Within PBEsol on HSE06 geometries, the Zr–La complex (Zr_{Hf}–La_{Hf}) in polar orthorhombic hafnium(IV) oxide in Pca2_1 (charge 0, spin 1/2, about C1 symmetry, nucleus: Hf with 7 O at 2.02 to 2.25 Å, 2.1 Å from the atom with the most spin) (remark: a lower, rearranged state exists; the electron may be partly the host's own) is found to have a ∫(ρ↑ − ρ↓) dV over the atom's Voronoi cell of -0.008 electrons.